Computed values

A neutral Sr vacancy in Sr2Pt3Sn in R-3m (24-atom cell, from the pure elements) was studied in MS0 (remark: doubtful: it includes the strain energy of another functional's geometry), where its formation energy E$_{f}$ equals 1.69 eV.
Within PET-OMAD-S+D3(BJ) (machine-learned potential), K2ScSbTe4 in P2/m is found to have a G$_{H}$ of 20.62 GPa, a VRH-averaged elastic modulus E of 51.65 GPa, a Hill-averaged Poisson ratio of 0.252, a longitudinal sound velocity v$_{l}$ (polycrystalline) of 3.520 km/s, a transverse wave speed c$_{T}$ in a polycrystalline solid of 2.026 km/s and a Debye temperature (elastic) of 212.8 K.
Within MACE-MPA-0 (machine-learned potential), La$_{4}$SSe$_{7}$ in P1, #1 is found to have a mean atomic volume of 25.7 Å3/atom.
intermetallic PtCu$_{2}$Al$_{2}$ in P3m1, #156 was studied in MACE-MPA-0 (machine-learned potential), where its mean atomic volume equals 15.1 Å3/atom.
Within r2SCAN meta-GGA, Se substituting for Te (next to 1 Be and 3 Zn) in BeZnTe2 in Pmn21 (1 in 16) is found to have a cell parameter a of 4.135 angstrom, a unit-cell parameter b of 8.286 angstrom, a lattice constant c of 5.861 angstrom, an average bond length at the dopant site (4 nearest neighbors) of 2.429 angstrom and a relative change in volume per atom of -1.433 %.
Within MACE-MPA-0 (machine-learned potential), intermetallic Nb$_{5}$Mo$_{4}$Cu in P4/mmm, #123 is found to have a bulk modulus of 222 GPa.
The (110) surface of Ag4Sn in I4/m (4.6 Å film) was studied in PET-MAD-S 1.6 (machine-learned potential), where its surface energy σ equals 1.02 J/m^2.
I$_{7}$Nb$_{3}$Te in P3m1, #156 was studied in DFT-LDA, where its calculated direct band gap equals 0.413 eV.
Ge$_\text{N}$ in C$_{2}$N$_{4}$Si in Pn$\bar{3}$m, #224 (1/16 substitution) was studied in DFT-LDA, where its total magnetization of the cell equals 1 Bohr magnetons and its largest on-site spin moment equals 0.160 Bohr magnetons.
V$_\text{Ge}^{×}$ in SrAg$_{4}$Ge$_{2}$ (strontium silver germanide) in P2/m, #10 (pure-element reservoirs, 28-atom supercell) was studied in SevenNet-l3i5 (machine-learned potential), where its formation energy E$_{f}$ equals 0.91 eV.
Within MACE-MPA-0 (machine-learned potential), Fe$_{2}$GeSi in P2$_{1}$, #4 is found to have a mean atomic volume of 11.7 Å3/atom.
Within r2SCAN+rVV10, Ru$_\text{Ir}$ (4-fold site) in Sc$_{2}$VIr$_{5}$B$_{2}$ (scandium vanadium iridium boride) in P4/mbm, #127 (1/20 substitution) (remark: doubtful) is found to have a total magnetization of the cell of 6.358 Bohr magnetons.
The (10-11) surface of Mg2Rh3Ge2 in R-3m (3.6 Å film) was studied in DFT (PBEsol), where its DOS within ~0.2 eV of E$_{F}$ equals 0.719 states/eV per atom.
A neutral Au interstitial in AuInO2 in R-3m (28-atom cell, from the pure elements) was studied in vdW-DF-cx (remark: doubtful: it includes the strain energy of another functional's geometry), where its formation energy E$_{f}$ equals 2.49 eV.
Within WC, the (010) surface of TiMo in Pmmn (14.1 Å film) (remark: doubtful: it includes the strain energy of another functional's geometry) is found to have a surface energy σ of 2.89 J/m^2.
Within GW (G0W0@r2SCAN), Se$_\text{S}$ (next to 1 S) in BaPd$_{2}$S$_{4}$ (barium palladium sulfide) in P2$_{1}$/m, #11 (1/32 substitution) is found to have a calculated maximum bandgap in the neighbourhood of the Fermi energy of 1.742 eV and a calculated HOMO-LUMO energy gap ΔE$_{HL}$ of 1.742 eV.
Within r2SCAN meta-GGA, a neutral Mn-on-As antisite in CaMn2NAs in Cmcm (30-atom cell, from the pure elements) is found to have a formation energy E$_{f}$ of 4.06 eV.
the (100) Ag$_{5}$SSe$_{2}$ surface in Imm2, #44 (d$_{slab}$ = 10.9 Å) was studied in DFT (PBEsol), where its DOS within ~0.2 eV of E$_{F}$ equals 0.508 states/eV per atom.
intermetallic BaLa$_{8}$Ir$_{4}$ in C2/m, #12 was studied in r2SCAN meta-GGA (remark: doubtful: it includes the strain energy of another functional's geometry), where its heat of formation equals -0.64 eV/atom.
Y$_{3}$RuIn$_{3}$Ge$_{2}$ (yttrium ruthenium indium germanide) in P$\bar{6}$2m, #189 was studied in MS0, where its DOS within ~0.2 eV of E$_{F}$ equals 0.318 states/eV per atom.
Ag$_\text{Zr}^{×}$ (13-fold site) in intermetallic Zr$_{3}$AgZn$_{2}$ in P4/mmm, #123 (24-atom supercell) was studied in HSE06 hybrid DFT, where its DOS within ~0.4 eV of E$_{F}$ equals 0.553 states/eV per atom.
Within HSE06 hybrid DFT, the (100) LaNRh$_{2}$Si$_{2}$ surface in I4/mmm, #139 (d$_{slab}$ = 4.0 Å) is found to have an electron work function of 4.18 eV.
the (001) intermetallic Sr$_{3}$ZnIn surface in Cmcm, #63 (d$_{slab}$ = 8.5 Å) was studied in DFT (PBEsol), where its mean nearest-neighbour (NN) spacing equals 3.333 angstrom, its geometric slab thickness excluding atomic radii equals 5.660 angstrom and its shortest nearest-neighbor distance equals 3.204 angstrom.
intermetallic Cu$_{5}$Al in P3m1, #156 was studied in r2SCAN meta-GGA, where its cell parameter a equals 2.608 angstrom and its lattice constant c equals 24.59 angstrom.
Within r2SCAN meta-GGA, Cd substituting for Nb in fergusonite YNbO4 in C2/c (1 in 4) is found to have a total magnetization of the cell of 3 Bohr magnetons and a largest on-site spin moment of 0.522 Bohr magnetons.
intermetallic Co$_{2}$Pt$_{3}$ in I4/mmm, #139 was studied in mBEEF (remark: doubtful: it includes the strain energy of another functional's geometry), where its heat of formation equals -0.20 eV/atom.
Pb substituting for Sn in Ruddlesden-Popper Ba2SnO4 in I4/mmm (1 in 5) was studied in B1WC, where its calculated maximum bandgap in the neighbourhood of the Fermi energy equals 3.707 eV and its calculated HOMO-LUMO energy gap ΔE$_{HL}$ equals 3.707 eV.
Within HSE06 hybrid DFT, the (11$\bar{2}$0) facet of Mg$_{2}$YCu$_{2}$Ge$_{2}$ (magnesium yttrium copper germanide) in R$\bar{3}$m, #166 (d$_{slab}$ = 4.2 Å) is found to have a DOS within ~0.2 eV of E$_{F}$ of 0.458 states/eV per atom.
Rb2OsF6 in Fm-3m was studied in r2SCAN meta-GGA (remark: doubtful: the run may have ended in a false, metastable or unconverged electronic or spin state), where its spin polarization around the Fermi energy equals -100 %.
Within HSE06 hybrid DFT, Sr2InGa3S8 in P222 is found to have a calculated density of 3.673 g/cm^3, a mean nearest-neighbour (NN) spacing of 2.426 angstrom, a cell parameter a of 6.107 angstrom, a unit-cell parameter b of 7.457 angstrom, a lattice constant c of 7.503 angstrom and an average distance d$_{avg}$ from In to the 4 nearest atoms of 2.448 angstrom.
A neutral Ga vacancy (site 2 of 4) in Sc2TiGa9 in P4/mmm (24-atom cell, from the pure elements) was studied in r2SCAN meta-GGA, where its formation energy E$_{f}$ equals 0.57 eV.
Within HSE06 hybrid DFT, the (100) surface of SrAgTeF in P4/nmm (8.6 Å film) is found to have a surface energy σ of 0.49 J/m^2.